Computed values

SnGe$_2$SiO$_8$ [C2, monoclinic] was studied in DFT-PBEsol, where its volume equals 15.3 Å³ per atom. Within DFT-PBE, a sheet of In3GaTe4 (on the lattice of In3GaSe4) (remark: doubtful) is found to have an electron affinity of 3.85 eV. Y4Bi2NbSbO14 [C2/m] was studied in PBE0, where its theoretical smallest direct gap equals 3.920 eV. GeSnCl$_4$ [C2/m, monoclinic] was studied in rev-vdW-DF2, where its volume equals 27.7 Å³ per atom. Within PET-OMAD-S (machine-learned potential), LaYAl$_2$O$_6$ [R32, rhombohedral] is found to have a volume of 10.6 Å³ per atom. Within DFT-r2SCAN, LaYLu$_2$O$_6$ [P4/mmm, tetragonal] is found to have a hole mass (harmonic mean over directions) of 0.907 m_e. ferrotapiolite (FeTa$_2$O$_6$) (magnetic ordering: ferromagnetic) was studied in DFT-HSE06, where its largest spin moment on one atom equals 3.498 μB. Experimentally, FeTa2O6 (P42/mnm) has an ordered moment of 4.08 μB (for Fe). Within optB88-vdW, Pb4C3Ge [P3m1] is found to have a density of states within about 0.2 eV of the Fermi level of 0.305 states/eV per atom.